First-principles data

Rb2Li14Pd3O14 (Immm) by r²SCAN shifted to the HSE06 gap → long-wavelength refractive index 2.09, high-frequency relative permittivity 4.35, real part of the complex refractive index at 589 nm 2.20, long-wavelength birefringence 0.067, optical birefringence at 589 nm 0.078, Abbe number 11
Nb6Al7 (R-3m) by r2SCAN meta-GGA → Im ε_inter at ħω = 3 eV 18, Im ε_inter at ħω = 5 eV 11
MgNi5Al6 (Cmmm) by r2SCAN meta-GGA → per-atom electron population of the occupied Ni(3d) states 9.0, E_F-referenced center of mass of the occupied Ni 3d partial DOS -2.39 eV, per-atom electron population of the occupied Al(3p) states 2.5, E_F-referenced center of mass of the occupied Al 3p partial DOS -4.39 eV
Cs2NaV3F12 (R-3) by r²SCAN+U → μ_0M_s 0.24 T
Ba3Mg2Au4Ga2 (P-3m1) by r2SCAN meta-GGA → density of electronic states at ε_F 0.60 per eV per atom
Ra2PmSbO6 (Fm-3m) by r2SCAN meta-GGA (remark: 4f levels left out) → calculated E_g^dir 4.45 eV, calculated E_gap with SO coupling 4.44 eV, calculated direct gap E_g,dir with spin-orbit coupling included 4.44 eV
La2Ni6ZnGe (C2/m) by r2SCAN meta-GGA → CIELAB lightness L* 82, a* coordinate in CIELAB color space 0.00, b* value 6, CIELAB chroma C* 6
K3IrF8 (I4/mmm) by r²SCAN shifted to the HSE06 gap → long-wavelength refractive index 1.58, high-frequency relative permittivity 2.51, real part of the complex refractive index at 589 nm 1.60, long-wavelength birefringence 0.002, optical birefringence at 589 nm 0.003, Abbe number 40
VTeI (P21/m) by r²SCAN+rVV10 → opposite-spin valence band edge below the VBM 0.24 eV, onset of opposite-spin states above the bottom of the conduction band 0.66 eV
Ca3AlP3 (P21/c) by r2SCAN meta-GGA → calculated band gap 1.82 eV
PuIBr (C2/m) by r²SCAN+rVV10 → Br quadrupolar coupling magnitude 16.1 MHz, highest ν_NQR(Br) 8.86 MHz
NaPb2MnCl8 (P2/m) by r²SCAN+U+rVV10 → average QTAIM charge of Na 0.89 e, average QTAIM charge of Pb 1.38 e, average QTAIM charge of Mn 1.55 e, average QTAIM charge of Cl -0.65 e